compound	symmetry	theory	remark	formation energy [eV/atom]
Cd3HgSe4	Pc	PW91	doubtful: it includes the strain energy of another functional's geometry	-0.5